Formula, System, Method, Remark, Energy of the transition state with respect to the separated reactants (free molecule and glass) [eV]
hydrogenated a-Si containing 10 atomic percent hydrogen (represented by H12Si108), "reaction Si-H + CH3OH → Si-OCH3 + H2 of one molecule with one Si-H bond, at one 1.5 Å bond picked for a low transition state, with the attacked Si bonded to H at 1.50, Si at 2.32, Si at 2.36 and Si at 2.37 Å, and the leaving H to 1 Si", r2SCAN on r2SCAN+rVV10 geometries, "barely checked against measurements; a learned potential made the glass; some cells of the glass have a lower form; probably about 0.2 eV too low, to judge by coupled cluster on molecules", 1.64